DFT results

[r²SCAN] cubic ZnCo₂Hf in Fm-3m: CIELAB lightness = 77, CIE 1976 a* coordinate = 2, b* = -1, CIELAB chroma C* = 2
[r²SCAN] tetragonal Ag₄SrAs₂ in P4₂/mnm: CIELAB lightness = 76, CIE 1976 a* coordinate = -6, b* = 4, CIELAB chroma C* = 7
[r²SCAN] cubic InZnCaSr in F-43m: CIELAB lightness = 80, CIE 1976 a* coordinate = -2, b* = -6, CIELAB chroma C* = 6
[r²SCAN] trigonal Be₃Pt₂Pd in P-3m1: CIELAB lightness = 77, CIE 1976 a* coordinate = 2, b* = 6, CIELAB chroma C* = 6
[r²SCAN] tetragonal Co₉VNb₂ in P4/mmm: CIELAB lightness = 85, CIE 1976 a* coordinate = 2, b* = -2, CIELAB chroma C* = 2
[r²SCAN] La3YPd12 in P4/mmm: CIELAB lightness = 77, CIE 1976 a* coordinate = -1, b* = -1, CIELAB chroma C* = 1
[r²SCAN] tetragonal PtIr₂Ni in I-4m2: CIELAB lightness = 89, CIE 1976 a* coordinate = -1, b* = 1, CIELAB chroma C* = 1
[r²SCAN] tetragonal Zr₂HfSi₂ in P4/mbm: CIELAB lightness = 75, CIE 1976 a* coordinate = 0.00, b* = 6, CIELAB chroma C* = 6
[r²SCAN] Ti2RhIn in P4/mmm: CIELAB lightness = 77, CIE 1976 a* coordinate = 3, b* = 0.00, CIELAB chroma C* = 3
[r²SCAN] cubic Ag₄MgCa in F-43m: CIELAB lightness = 91, CIE 1976 a* coordinate = -4, b* = 16, CIELAB chroma C* = 17
[r²SCAN] orthorhombic PtRhFe in Cmcm: CIELAB lightness = 85, CIE 1976 a* coordinate = 0.00, b* = 0.00, CIELAB chroma C* = 0.00
[r²SCAN] cubic Ga₁₂NiEr₄ in Im-3m: CIELAB lightness = 85, CIE 1976 a* coordinate = -1, b* = 0.00, CIELAB chroma C* = 2
[r²SCAN] rhombohedral Sc₈C₃NSe₃ in R-3m: CIELAB lightness = 65, CIE 1976 a* coordinate = 0.00, b* = -1, CIELAB chroma C* = 1
[r²SCAN] ScNbSnC in P-6m2: CIELAB lightness = 77, CIE 1976 a* coordinate = -2, b* = 7, CIELAB chroma C* = 7
[r2SCAN+rVV10] BiSb2Te4 in R-3m: CIELAB lightness = 90, CIE 1976 a* coordinate = -1, b* = -2, CIELAB chroma C* = 2
[r²SCAN] Y3Zn3Al8 in Immm: CIELAB lightness = 82, CIE 1976 a* coordinate = 0.00, b* = 0.00, CIELAB chroma C* = 0.00
[r²SCAN] Mo6ZnSi in Pm-3: CIELAB lightness = 81, CIE 1976 a* coordinate = -1, b* = 1, CIELAB chroma C* = 2
[r²SCAN] Ca2Zn15Ga2 in R-3m: CIELAB lightness = 87, CIE 1976 a* coordinate = -1, b* = -2, CIELAB chroma C* = 2
[r²SCAN] orthorhombic Rh₂BaSi₂ in Fddd: CIELAB lightness = 68, CIE 1976 a* coordinate = 4, b* = 3, CIELAB chroma C* = 5
[r²SCAN] rhombohedral Mo₃V₂ in R-3m: CIELAB lightness = 82, CIE 1976 a* coordinate = -1, b* = 2, CIELAB chroma C* = 2
[r²SCAN] tetragonal ZnIr₂Rh₅ in I4/mmm: CIELAB lightness = 90, CIE 1976 a* coordinate = 0.00, b* = 4, CIELAB chroma C* = 4
[r²SCAN] hexagonal GaHf₄C₂P in P-6m2: CIELAB lightness = 72, CIE 1976 a* coordinate = 3, b* = 2, CIELAB chroma C* = 3
[r²SCAN] tetragonal Ni₂LaGeP in I4mm: CIELAB lightness = 74, CIE 1976 a* coordinate = -1, b* = 10, CIELAB chroma C* = 10
[r²SCAN] tetragonal GaCu₄La₂Si₃ in P-4m2: CIELAB lightness = 75, CIE 1976 a* coordinate = 1, b* = 1, CIELAB chroma C* = 1
[r2SCAN+rVV10] monoclinic SbP₂ in C2/m: CIELAB lightness = 66, CIE 1976 a* coordinate = 3, b* = -1, CIELAB chroma C* = 4
[r²SCAN] monoclinic InSc₂Ge in P2₁/m: CIELAB lightness = 74, CIE 1976 a* coordinate = -1, b* = 3, CIELAB chroma C* = 3
[r²SCAN] tetragonal Ga₅Pd in I4/mcm: CIELAB lightness = 88, CIE 1976 a* coordinate = -1, b* = 0.00, CIELAB chroma C* = 1
[r²SCAN] trigonal Ga₂Pt₂PdSr in P-3m1: CIELAB lightness = 79, CIE 1976 a* coordinate = 0.00, b* = -1, CIELAB chroma C* = 1
[r²SCAN] orthorhombic AgSr in Cmcm: CIELAB lightness = 82, CIE 1976 a* coordinate = 4, b* = 0.00, CIELAB chroma C* = 4
[r²SCAN] tetragonal GaAu₂BaGe in P4/nmm: CIELAB lightness = 80, CIE 1976 a* coordinate = -3, b* = 7, CIELAB chroma C* = 8
[r2SCAN+rVV10] orthorhombic AuCaBaTe₃ in Cmcm: CIELAB lightness = 51, CIE 1976 a* coordinate = -4, b* = -13, CIELAB chroma C* = 14
[r²SCAN] Ti2Mo2Ni in I4/mmm: CIELAB lightness = 82, CIE 1976 a* coordinate = 2, b* = 1, CIELAB chroma C* = 2